Measurements on GeSb4Te7 (amorphous) find an optical gap of 0.5 eV (film, optical transmission). HSE03 predicts that trigonal GST-147 (-1.2% biaxial strain in the (0001) plane) has a calculated band gap of 0.42 eV.
TPSS predicts that lead titanate in I4/mcm has a calculated band gap of 1.61 eV.
HSE03 gives CuAu-ordered GaAlN₂ a calculated band gap of 3.95 eV.
In the lab, unstrained La2NiO4 (K2NiF4 type) shows a band gap of 4.0 eV (stoichiometric). GGA-PBEsol predicts that La₂NiO₄ in Fmmm (+2.4% biaxial strain in the (110) plane) (remark: doubtful: the gap is so narrow that the bands may be crossed or inverted) has a calculated band gap of 0.08 eV.